1. the gas-phase dissociation CaMe2⁻ → CaMe⁻ + CH3: ωB97M-V//ωB97X-D3(BJ) (remark: not checked against measurements) fragmentation energy at 0 K 1.88 eV
2. decomposition of chemisorbed or physisorbed Ti(NH)I3 to surface-bound Ti(NH)I2 and I on N/Ti-terminated TiN(100): harmonic transition-state theory on r2SCAN+rVV10//rev-vdW-DF2 (remark: the same calculation in rev-vdW-DF2 missed its lab check on barriers) 200 °C forward rate constant, log10(k/s⁻¹) 7.6, 300 °C forward rate constant, log10(k/s⁻¹) 8.5, 400 °C forward rate constant, log10(k/s⁻¹) 9.1, 300 °C reverse rate constant per site at unit coverages, log10(k/s⁻¹) 10.6
3. Si(111) with one F on each top Si atom, etch step (*Si)2SiF2 → the surface without it + SiF2(g) (SiF2 leaving; once the site has reacted with 1 F2), 1.15 nm² cell: rev-vdW-DF2//r2SCAN+rVV10 (remark: not checked against measurements; an adsorbed atom starts beneath the surface; other bonds change too) ΔE to the adsorbed final state, prior to desorption 1.90 eV
4. P21/c HfO2 co-doped with 6.25% V on the cation sublattice and 3.12% N on the anion sublattice, stress-free, one quasi-random Hf30V2O62N2 cell: r2SCAN+rVV10 crystallographic density 9.870 g/cm3, effective frequency of the polar phonons 343 cm-1
5. C(0001) (graphite), one impact of a neutral 42 eV Ar atom, incident along the normal, aimed at a point 0.1 Å from the highest C atom, on a line that passes 0.10 Å from C at the top and 1.36 Å from C at the top, slab at 0 K, at the moment of the greatest force on the projectile: r2SCAN+rVV10 on r2SCAN geometries (remark: not checked against measurements; one trajectory, not a mean) relative potential energy (reference: substrate at rest, projectile far from the surface) 20.06 eV
6. amorphous 1:2:1 indium-gallium-zinc oxide, Zn atom (neighbours O at 1.88, 1.99, 2.05 and 2.10 Å; nearest metal Ga at 2.92 Å; 3.76 Å from the defect) at interstitial H (charge +1; as a hydroxyl; nearest metals Ga at 2.4 Å, Ga at 2.4 Å, Ga at 2.7 Å, Ga at 2.8 Å and Ga at 3.2 Å): LAK on r2SCAN geometries (remark: such values missed their lab check; a learned potential made the glass; includes a lasting rearrangement of the glass) C_Q(⁶⁷Zn) -22.8 MHz, electric field gradient asymmetry parameter 0.82
7. dissociative electron capture by gaseous LaCl3(OH2) to give LaCl2(OH2) + Cl⁻: PBE0-D3(BJ)//ωB97X-D3(BJ) (remark: not checked against measurements) thermochemical reaction threshold ΔE(0 K) 1.93 eV
8. amorphous SiO2 with 4.1 OH per nm², TaCl5 adsorbed on a full inhibitor layer of (dimethylamino)trimethylsilane (bound by SiMe3(NMe2) + H* → SiC3H9* + C2H7N; 2.8 per nm²), less one molecule per cell,, 1.45 nm² cell, gas at 10 Pa: transition-state theory on rev-vdW-DF2//r2SCAN+rVV10 (remark: not checked against measurements; one patch of a glass that a learned potential made; the slab has a lower form; with estimated vibrations) lg θeq for molecular adsorption at 400 °C, with no reactions considered -8.9
9. bare W(110), C atom (in C5H5Ru; bonded to H, 2 C and Ru; one of 5 alike) of the adsorbed product of the step RuCp2 → Ru(C5H5)* + C5H5*, coverage 0.88 per nm²: RPBE ΔSCF on r2SCAN+rVV10 geometries (remark: its lab check passed, but had no case like this; the product may have lower forms) BE(C 1s) relative to the Fermi edge with single-line experimental calibration 284.32 eV
10. elementary step CH3N(CH)CHCN(CH3)CH3* + O* → CH3N(CH)CHCN(CH2)CH3* + OH* on Co(0001): harmonic transition-state theory on r2SCAN+rVV10//rev-vdW-DF2 (remark: the same calculation in rev-vdW-DF2 missed its lab check on barriers; its magnetic state may differ from rev-vdW-DF2's) log10 k_fwd (s⁻¹ per site, unit coverages) at 200 °C 1.6, log10 k_fwd (s⁻¹ per site, unit coverages) at 300 °C 3.6, log10 k_fwd (s⁻¹ per site, unit coverages) at 400 °C 5.0, 300 °C reverse rate constant per site at unit coverages, log10(k/s⁻¹) 2.9
11. slab model of the orthorhombic Pbcn ZrO2 (011) surface (free-standing, 8 cation layers), indexed on a 5.0 × 5.6 × 5.2 Å cell, with 3 H2O taken up on each face per 38 Å² cell: r2SCAN+rVV10 (remark: not checked against measurements; the Pbcn crystal isn't quite a minimum; sensitive to the arrangement of H) interlayer separation Δz between cation planes 7 and 8 (plane 1 on the higher-vacuum-level side) 1.869 Å
12. gaseous HfCl4(SMe2): PBE0-D3(BJ) central-atom-to-ligand Hf-Cl distance 2.329 Å, central-atom-to-ligand Hf-S distance 2.782 Å, IAO atomic charge at the Hf center 1.17 e, Bader charge of the central Hf atom 2.44 e